{"compound": "single gas-phase pair of neutral Ti and Nb atoms", "system": "lowest electronic state found, classical scattering, repulsive part of the potential, vs. center-of-mass energy", "method": "scalar-relativistic MP2", "remark": "not checked against measurements; less sure, as one determinant describes the pair poorly; far from CCSD(T), as second order isn't enough", "diffusion cross-section Q⁽¹⁾ at E = 100 eV [Å²]": 3.69, "diffusion cross-section Q⁽¹⁾ at E = 300 eV [Å²]": 2.39, "diffusion cross-section Q⁽¹⁾ at E = 1000 eV [Å²]": 1.32, "diffusion cross-section Q⁽¹⁾ at E = 3000 eV [Å²]": 0.657}
{"compound": "gas-phase ligand-exchange intermediate (reactants HfI₄ + AlH₃, products HfHI₃ + AlH₂I)", "system": "singlet, with both the reactant and the product bonds", "method": "ωB97X-D3(BJ)", "Al–I distance (bond formed in the reaction) [Å]": 2.54, "MBO(Al–I) for the bond formed during the reaction": 0.85}
{"compound": "the gas-phase dissociative ionization e⁻ + Si(OH)3(OMe) → Si(OH)3 + OCH3⁺ (rearranged) + 2 e⁻", "method": "PBE0-D3(BJ)//ωB97X-D3(BJ)", "remark": "not checked against measurements", "Eth (thermochemical, 0 K) [eV]": 12.36}
{"compound": "TiN(100) (clean surface)", "system": "reaction MoCp2H2 → MoH2(C5H5)* + C5H5* (MoCp2H2 = bis(cyclopentadienyl)dihydridomolybdenum) at a full inhibitor layer of butanethiol (bound by BuSH → C4H9S* + ½ H2; 5.6 per nm²), 1.78 nm² surface unit cell, gas-phase pressure of 10 Pa", "method": "transition-state theory on optB88-vdW//r2SCAN+rVV10", "remark": "not checked against measurements; from a constrained structure, not a true saddle; the inhibitors move aside, over an unknown barrier; the reference layer relaxed to a lower form; with estimated vibrations", "common logarithm of the forward reaction rate coefficient (per second, from the adsorbed state) at 250 °C": -64.1}
{"compound": "amorphous gallium-zinc oxide (5:1 Ga:Zn)", "system": "Ga atom (bonded to 5 O; to 4 O without the defect; 3.09 Å from the defect) at interstitial H (charge +1; as a hydroxyl; nearest metals Ga at 2.3 Å, Ga at 2.4 Å, Ga at 2.5 Å, Ga at 2.5 Å and Ga at 3.1 Å)", "method": "HSE06 on r2SCAN geometries", "remark": "such values missed their lab check; a learned potential made the glass", "⁷¹Ga quadrupolar coupling constant C_Q [MHz]": 9.8}
{"compound": "amorphous SiO₂ surface bearing 4.1 OH groups per nm²", "system": "reaction O-H* + Ru(C6H6)(chd) → O-Ru(C6H6)(chd·H)* (Ru(C6H6)(chd) = (benzene)(1,3-cyclohexadiene)ruthenium) at a full inhibitor layer of (dimethylamino)trimethylsilane (bound by SiMe3(NMe2) + H* → SiC3H9* + C2H7N; 2.8 per nm²), less one molecule per cell,, 1.45 nm² surface unit cell, gas-phase pressure of 10 Pa", "method": "transition-state theory on ωB97M-V//r2SCAN+rVV10", "remark": "not checked against measurements; an unconfirmed saddle; one patch of a glass that a learned potential made; the product can fall back, so it assumes a further step that takes 1 s; the slab has a lower form; with estimated vibrations", "log10 of the site-normalized net reaction rate in s⁻¹ at 150 °C, with competing channels neglected": -13.9, "log10 of the site-normalized net reaction rate in s⁻¹ at 250 °C, with competing channels neglected": -14.2, "log10 of the site-normalized net reaction rate in s⁻¹ at 350 °C, with competing channels neglected": -14.4}
{"compound": "bare Ru(0001)", "system": "F atom (bonded to 2 Ru of the surface) of reacted NF3 (split into N (on Ru) and 3 × F (on Ru)), coverage 0.99 per nm²", "method": "r2SCAN ΔSCF on r2SCAN+rVV10 geometries", "remark": "its lab check passed, but had no case like this; other products may be lower", "F 1s BE (vs. EF, one-point calibration to experiment) [eV]": 682.78}
{"compound": "amorphous InGaZnO4", "system": "Zn atom (bonded to 4 O; 2.49 Å from the defect) at interstitial H (charge -1; as a hydroxyl; nearest metals Zn at 2.3 Å, In at 2.4 Å, Zn at 2.4 Å, Zn at 2.5 Å and Zn at 2.8 Å)", "method": "r2SCAN meta-GGA", "remark": "such values missed their lab check; a learned potential made the glass; it may ionize in a larger cell; metals trap two of the electrons, and in HSE06 such forms are almost never as stable as charge +1; includes a lasting rearrangement of the glass", "C_Q (e²qQ/h) of ⁶⁷Zn [MHz]": -21.1, "asymmetry parameter η of the electric field gradient tensor": 0.65}